1. TaAl in P63/mmc: LDA volume 16.5 Å³/atom
2. MoTi3Si2 in Fmm2, No. 42: r2SCAN λ 0.435, electronic MFP λe (T = 300 K) 3.402 nm
3. ordered Cd0.75Hg0.25S0.5Te0.5 in P3m1, No. 156: HSEsol calculated Eg (direct) 0.457 eV, hole conductivity effective mass (directional harmonic mean) 0.193 m_e
4. W3Zr3Ge2Si in P-62m, No. 189: MACE-MPA-0 (machine-learned potential) volume 17.2 Å³/atom
5. TiTe in I4_1md, No. 109, lattice fixed to that of HfTe: SOGGA11 (remark: without LO-TO splitting) ω_max(Γ) 202 cm⁻¹
6. Ga3Al3P2Sb4 in P3m1, +0.75% uniaxial strain along [11-20]: r2SCAN average Poisson strain -0.196 %
7. CSi3 in Cm, No. 8: LDA N(E) within ~0.2 eV of EF 0.109 states/eV per atom
8. Ni2Pt3Co3 in Fmmm, No. 69: PET-OMat-S (machine-learned potential) compression modulus 191 GPa
9. SnSr2Ba3S6 in C2, No. 5: HSE06 calculated Eg (direct) 2.913 eV
10. Rb2InLuS4 in P2/m: SevenNet-l3i5 (machine-learned potential) (remark: without LO-TO splitting) ω_max(Γ) 271 cm⁻¹
11. Zr2Pt2GaSb in I-42d, +2.4% uniaxial strain along [110]: r2SCAN volume 20.9 Å³/atom
12. ordered In0.5Ga0.5S0.25Se0.75 in Cm, No. 8: rMS-RPBEl (remark: doubtful: it includes the strain energy of another functional's geometry) enthalpy of formation -0.48 eV/atom